DFT results

With DFT (LDA), we obtain for trigonal IrCoPbO₆ (space group P3̄1m) (remark: doubtful: it includes the strain energy of another functional's geometry) a formation energy from the elements of -1.19 eV/atom. Calculations on the (010) face of orthorhombic Y₆PdCu₅ (space group Cmmm) (t_film = 7.3 Å) with DFT (r2SCAN) yield a work function Φ of 3.21 eV. Calculations on Zr substituting for Ta (next to 5 Al, 7 Cu, 3 Ta and 1 W) in Ta3WCu4Al4 (space group Cm) (16.7% Zr) with DFT (PBEsol) (remark: doubtful: the average over energy may be far from the value at the Fermi level itself, and can even change the other way) yield an electronic density of states near the Fermi level (within about 0.4 eV) of 0.525 states/eV per atom. Calculations on the (112̄0) face of rhombohedral KUF₆ (space group R3̄) (t_film = 7.7 Å) with DFT (PBEsol) yield a surface energy per unit area of 0.05 J m⁻². Calculations on tetragonal Ti₂Pt₂InBi (space group I4̄2d) with HISS yield a calculated bandgap of 1.19 eV. Calculations on the (010) surface of M-type GdTaO4 (space group C2/c) (11.0 Å film) with HSE12 yield an electron affinity (EA) of 2.54 eV. With rSCAN, we obtain for vanadium at the chromium position in monoclinic potassium bichromate (space group C2/c) (1 out of 8) a M_tot per cell of 1 μB and a largest local magnetic moment (spin contribution) of 0.692 μB. With MS-PBEl, we obtain for ZrOTe (space group Cmc21) an electronic density of states near the Fermi level (within about 0.4 eV) of 0.232 states/eV per atom. With SCAN+rVV10, we obtain for a neutral gallium-site vacancy (VGa) in orthorhombic BaGa₂B₂O₇ (space group Cmcm) (24-atom cell, chemical potentials of the pure elements) (remark: doubtful: it includes the strain energy of another functional's geometry) a defect formation enthalpy ΔHf of 10.02 eV. Calculations on monoclinic Th₂PAsO (space group P2/m) with SevenNet-l3i5 (machine-learned potential) yield a mean atomic volume of 23.5 Å^3/atom. With mBEEF, we obtain for tetragonal LaZrAs (space group P4/nmm) an electronic density of states near the Fermi level (within about 0.2 eV) of 0.820 states/eV per atom. With BEEF-vdW, we obtain for tetragonal Zr₄NiAg (space group P4/mcc) (remark: doubtful: it includes the strain energy of another functional's geometry) a formation energy from the elements of -0.13 eV/atom.